First-principles data

rev-vdW-DF2 gives the band of the torsion of OH bonded to B (mixed with the skeletal bend at B bonded to three O; the lower in wavenumber of 2 such; 2 modes per cell) at the reacting site before the step B-O-H* + Hf(NMe2)4 → B-O-Hf(NMe2)3* + HNMe2 (earlier: BCl3 binds at O-H and loses Cl as HCl, then H2O replaces the grafted group's Cl with OH, releasing HCl (twice)) on α-cristobalite SiO2(101) with 4.9 single silanols per nm² (1.6 nm² cell) (remark: such values missed their lab check in r2SCAN+rVV10; less sure, as it couples to atoms that were held) an intensity-weighted mean harmonic frequency of 490 cm⁻¹.

r2SCAN meta-GGA gives TiSi2 (titanium disilicide) (Cmcm) (C49 phase (a < c < b setting), uniaxial tensile stress along [010], all other stress components relaxed) a lateral strain ε_lat normal to the plane containing the load axis and [100] at 1% longitudinal tensile strain of -0.1 %, a lateral strain ε_lat normal to the plane containing the load axis and [100] at 2.5% longitudinal tensile strain of -0.3 %, a lateral strain ε_lat normal to the plane containing the load axis and [100] at 5% longitudinal tensile strain of -0.6 %, a lateral strain ε_lat normal to the plane containing the load axis and [100] at 7.5% longitudinal tensile strain of -0.8 %, a lateral strain ε_lat normal to the plane containing the load axis and [100] at 10% longitudinal tensile strain of -1.1 % and a lateral strain ε_lat normal to the plane containing the load axis and [100] at 12.5% longitudinal tensile strain of -1.4 %.

HISS predicts that interstitial O near the a-Al2O3/a-InGaZn4O7 interface (interface 1, depth 6.7 Å (a-InGaZn4O7), coordinated by 2 O at charge +2 and by 1 Ga, 1 In, 2 Zn at charge -2) (remark: one site in one model; a metastable level in HSE06; the glass itself may hold the carrier; the same calculation in HSE06 missed its lab check) has a (0/-1) charge transition level above the a-InGaZn4O7 VBM of 2.57 eV.

r2SCAN+rVV10 predicts that a N3≡Ga• dangling bond near the SiO2/GaN polar-face interfaces (0.7 Å into the GaN from interface 1, the Ga face, (0001), of GaN against SiO2, total charge 0, reaction: among the atoms of Ga-F + H2O, a step that breaks Ga-F, Ga-O and Ga-O and forms Ga-O, Ga-O and Ga-F) (remark: one path at one site in one model; a more direct path may be much lower; not checked against measurements) has an energy of the transition state with respect to a lone neutral passivated site and a free H2O molecule of -0.22 eV.